Calculated properties

DFT (r2SCAN) run on NaY₂OsO₆ (space group P2₁/c) finished: hole effective mass along [010] = 2.6 m₀, hole effective mass at 7° from the a* axis = 8.6 m₀, hole band mass in a direction inclined at 7° to [001] = 13 m₀
r2SCAN+rVV10 run on C₁₄H₁₅N₅O (space group P1̄) finished: effective mass of holes at 4° to the b-axis = 0.65 m₀, hole effective mass at 5° from the a* axis = 13 m₀, hole band mass in a direction inclined at 5° to [001] = 42 m₀
r2SCAN+U run on Sr2Ti13O22 (space group C2) finished: hole effective mass at 3° from the a* axis = 7.9 m₀, hole effective mass along [010] = 12 m₀, hole band mass in a direction inclined at 3° to [001] = 16 m₀
r2SCAN+rVV10 run on C₁₅H₁₃N₃ (space group P2₁) finished: m*_h,a = 6.8 m₀, hole effective mass along [010] = 11 m₀
DFT (r2SCAN) run on calcium carbonate (space group P1̄) finished: m_h* (37° from c*) = 2.4 m₀, effective mass of holes at 18° to the b-axis = 4.2 m₀, effective hole mass along a direction 33° from the a axis = 11 m₀
r2SCAN+rVV10 run on C₁₂H₈Cl₂N₄Ni (space group P2₁/c) finished: m*_h,a = 4.5 m₀, hole effective mass along [010] = 39 m₀
DFT (r2SCAN) run on monoclinic Ba₂BiSbO₆ finished: hole band mass in a direction inclined at 2° to [001] = 0.59 m₀, hole effective mass along [010] = 0.60 m₀, hole effective mass at 2° from the a* axis = 2.5 m₀
r2SCAN+U run on Sr₂MnMoO₆ (space group I4/m) finished: hole effective mass in the ab plane = 1.8 m₀, hole effective mass along c = 5.0 m₀
r2SCAN+U run on Tm₃U₂O₁₀ (space group C2/m) finished: m_h* (3° from c*) = 4.6 m₀, hole effective mass along [010] = 8.3 m₀
r2SCAN+rVV10 run on cesium tetrabromomercurate (space group P2₁/c) finished: effective hole mass along a direction 3° from the a axis = 0.85 m₀, hole effective mass along [010] = 11 m₀, m_h* (3° from c*) = 23 m₀
r2SCAN+U+rVV10 run on RbCaMnBr₅ (space group C2/c) finished: hole effective mass at 12° from the a* axis = 1.8 m₀, hole band mass in a direction inclined at 12° to [001] = 5.3 m₀
r2SCAN+rVV10 run on KZnSb (space group P6₃/mmc) finished: hole effective mass in the ab plane = 0.23 m₀, hole effective mass along c = 3.7 m₀
DFT (r2SCAN) run on SnGe(PO4)2 (space group C2/m) finished: hole band mass in a direction inclined at 11° to [001] = 1.3 m₀, hole effective mass along [010] = 3.2 m₀, hole effective mass at 11° from the a* axis = 15 m₀
DFT (r2SCAN) run on Ag₅BiF₈ (space group I4̄m2) finished: hole effective mass in the ab plane = 9.4 m₀, hole effective mass along c = 8.0 m₀
r2SCAN+U run on BaNiIrO6 (space group P312) finished: hole effective mass in the ab plane = 22 m₀, hole effective mass along c = 11 m₀
r2SCAN+rVV10 run on C₁₄H₁₁N₂O₁₁Tb (space group P1̄) finished: m_h* (9° from b*) = 25 m₀, hole effective mass at 13° from the a* axis = 46 m₀